{"compound": "water-solvated [In(H₂PO₄)₃(H₂O)₃] complex", "system": "octahedral, singlet, ligand bound by 3 phosphoryl O, protonated at phosphoryl O ×6; ligand, in any protonation state: phosphate", "method": "B3LYP-D4/C-PCM with 12 explicit outer waters", "mean bond length from In to the ligand's phosphoryl O [Å]": 2.149, "mean bond length from In to water [Å]": 2.216, "number of hydrogen bonds donated to the outer waters": 7, "number of hydrogen bonds accepted from the outer waters": 7}